DFT-PBEsol gives WMoN2 (P3m1) (remark: doubtful: it includes the strain energy of another functional's geometry) an E_form of -0.3 eV/atom.

PW91 gives ScMn2Sb2 (P-3m1) (+2.4% biaxial strain in the (0001) plane, other dimensions held) a DOS within ~0.2 eV of EF of 0.819 states/eV per atom and a largest local spin magnetic moment μ_spin of 3.380 μ_B.

PBE+U gives HfTi2VO8 (No. 8) a largest local spin magnetic moment μ_spin of 1.038 μ_B.

PET-MAD-S 1.6 (machine-learned potential) gives a 2D form of ZrSnS4 (uniaxial strain of +2.4% in the sheet plane, transverse to the shortest primitive vector, no Poisson relaxation) (remark: without LO-TO splitting) a highest-frequency Γ mode without LO–TO splitting of 344 cm⁻¹.